- dimerized Si(100) (2×1) with a monolayer of F, one on each dimer atom, surface Si atom (bonded to 3 Si, and to N of the adsorbate; 1.4 Å below the adsorbate-free surface's top heavy atom) beside reacted Ti(NMe2)4 (split into C6H18FN3Ti (with F from the slab, with no bond to the surface) and C2H6N (on Si)), coverage 0.85 per nm²: r²SCAN on r²SCAN+rVV10 geometries (remark: other products may be lower) ground-state Bader charge of Si 1.05 e, Bader charge on Si in the core-hole state, including the charge of the hole -0.14 e
- F-terminated monoclinic HfO2(001) (7.6 bridging F/nm²), Si atom (bonded to N and 3 C) of intact adsorbed SiMe3(NMe2), coverage 0.95 per nm²: r²SCAN on r²SCAN+rVV10 geometries (remark: one of several forms of this termination; the surface is metastable, as it has a lower form) ground-state Bader charge of Si 2.84 e, Bader charge on Si in the core-hole state, including the charge of the hole 2.00 e, adsorbate's uptake of Bader electrons in response to core ionisation (overstates the charge transfer) 0.10